Calculated properties

## hexagonal ordered Si0.25Ge0.75 [P-6m2, no. 187], uniaxially strained by +2% along [1-100]
Tersoff (force field) results
remark: without LO-TO splitting
highest Γ-point phonon frequency: 495 cm⁻¹